DFT results

Calculations on rhombohedral Al3CuTa2 [No. 166] with rVV10 yield an E_form of -0.4 eV per atom.